Simulation summary

At the r²SCAN+rVV10 level, a cubic ScAl₃(110)/tetragonal CuAlSe₂(101) stack (remark: this method failed a lab check: work of separation) shows a work of separation of 1.60 J/m2. At the r²SCAN+rVV10 level, a hexagonal NbB₂(10-11)/CaCu5-type YCo₅(11-21) stack shows a work of separation of 3.76 J/m2, a shortest film–substrate distance of 1.98 Å and a work function of the film minus that of the substrate of 0.32 eV. At the r2SCAN level, C-for-As substitution at the Ag/GaAs interface, Ag(110) on GaAs(110) (2.2×10¹⁴ per cm²) (remark: a lone dopant may differ; an idealized interface; this method failed its lab check on Si and Ge) shows an n-type SBH modulation by the interfacial dopant, relative to the undoped contact of 0.19 eV. At the r2SCAN level, largely disordered Mg3Ti on amorphous HfSiO4 with 4.5 O/nm² between them (remark: a learned potential made the glass; this method failed its lab check) shows an effective work function (EWF) of 3.720 eV. According to r²SCAN+rVV10 with HSE06 band edges, I41/a CaMoO4(001) on P21 HfZrO4(001) [ferroelectric hafnia (100)] has a valence band offset ΔEv (positive if lower in the substrate) of -0.62 eV and a conduction band offset ΔEc (positive if lower in the substrate) of -1.52 eV. At the HSE06 + spin-orbit coupling level, the Zn₀.₂₅Mg₀.₇₅Se₀.₈₇₅Te₀.₁₂₅–InP heterointerface on InP(110) (remark: this method failed a lab check: barrier for electrons) shows a conduction band offset ΔEc (positive if lower in the first layer) of -0.619 eV. According to r²SCAN+rVV10, a tetragonal Ba₂SnO₄(001)/hexagonal CdSe(10-10) stack has a work of separation of 0.62 J/m2, a shortest film–substrate distance of 2.19 Å and an interface dipole (ID) of -2.43 eV. According to r²SCAN+rVV10, a cubic LaAlO₃(100)/kesterite Cu₂ZnSnS₄(001) stack has a work of separation of 1.50 J/m2, a shortest film–substrate distance of 2.03 Å and an interface dipole (ID) of -0.48 eV. At the r²SCAN+rVV10 level, a zinc-blende AlSb(111)B/hexagonal WS₂(0001) stack shows a work of separation of 0.45 J/m2, a shortest film–substrate distance of 2.40 Å and an interface dipole (ID) of 0.21 eV. At the HSE06 + spin-orbit coupling level, the InAs₀.₁₈₇₅P₀.₈₁₂₅–In₀.₅₆₂₅Al₀.₄₃₇₅As heterointerface on InP(001) shows a conduction band offset ΔEc (positive if lower in the first layer) of 0.237 eV, a valence band offset ΔEv (positive if lower in the second layer) of -0.110 eV, a calculated Eg(first layer) of 1.166 eV and a calculated Eg(second layer) of 1.293 eV. At the r²SCAN+rVV10 with HSE06 band edges level, the bcc Cs(111)/α-Cr₂O₃(0001) interface (remark: this method failed a lab check: a barrier's change between two metals on one substrate) shows an n-type barrier height of 0.82 eV and a p-type barrier height of 3.73 eV. According to r²SCAN+rVV10, an orthorhombic TlAgTe(101)/ferroelectric orthorhombic HfO₂(210) stack has a work of separation of 0.92 J/m2, a shortest film–substrate distance of 2.48 Å and an interface dipole (ID) of -0.18 eV. According to r²SCAN+rVV10 with HSE06 band edges, the cubic HoTl(100)/rock-salt KI(100) interface (remark: this method failed a lab check: a barrier's change between two metals on one substrate; 4f levels left out) has an n-type barrier height of 0.28 eV and a p-type barrier height of 4.43 eV. At the r2SCAN level, amorphous Sc0.5Ti0.5O1.07N0.46 on In2AsP (remark: a learned potential made the glass; this method failed its lab check) shows an insulator density of 3.669 g cm⁻³ and a gate dielectric optical permittivity ε_opt of 5.401. According to r²SCAN+rVV10, a cubic ScPt₃(100)/tetragonal InGaSb₂(001) [zincblende (100)] stack has a shortest film–substrate distance of 2.54 Å and an interface dipole (ID) of 1.03 eV. According to r²SCAN+rVV10, P-4m2 CdZnTe2(100) [zincblende (110)] on Pnma GeS(001) has a work of separation of 0.20 J/m2, a shortest film–substrate distance of 2.82 Å and an interface dipole (ID) of 0.10 eV. According to r²SCAN+rVV10, an orthorhombic LaScO₃(001)/cubic BaSnO₃(110) stack has a work of separation of 3.23 J/m2, a shortest cross-interface distance d_min of 2.03 Å and an interfacial dipole step Δ_dip of -0.18 eV. At the a dielectric-dependent hybrid + spin-orbit coupling level, the β-Al₁.₂₅Ga₀.₇₅O₃–β-Al₀.₅In₀.₂₅Ga₁.₂₅O₃ heterointerface on β-Ga₂O₃(010) (remark: this method failed a lab check: barrier for holes) shows a valence band offset ΔEv (positive if lower in the second layer) of -0.152 eV. At the r²SCAN+rVV10 with HSE06 band edges level, cubic GeTe(100)/cubic SrO(100) shows a valence band offset ΔEv (positive if lower in the substrate) of 2.61 eV and a conduction band offset ΔEc (positive if lower in the substrate) of -1.88 eV. At the r²SCAN+rVV10 level, a hexagonal La₁₀Si₈O₃(10-10)/rhombohedral NaBiO₃(0001) stack (remark: this method failed a lab check: work of separation) shows a work of separation of 2.67 J/m2. According to r²SCAN with HSE06 band edges, Ta₂Co/6H-SiC(000-1) (remark: this method failed its lab check) has an n-type barrier height of 1.50 eV and a p-type barrier height of 1.40 eV. According to r²SCAN with HSE06 band edges, ZrPt3 on 6H-SiC(0001) (remark: this method failed its lab check) has an n-type barrier height of 1.73 eV and a p-type barrier height of 1.18 eV. At the r²SCAN with HSE06 band edges level, Hf₂Ga/BeTe(001) (remark: this method failed its lab check) shows an n-type barrier height of 1.71 eV and a p-type barrier height of 0.69 eV. At the r²SCAN with hybrid band edges level, amorphous Ga0.6Si0.4O1.46N0.16 on GaN (remark: a learned potential made the glass; this method failed a lab check: barrier for electrons) shows a conduction band offset (CBO, barrier for electrons) of 1.656 eV.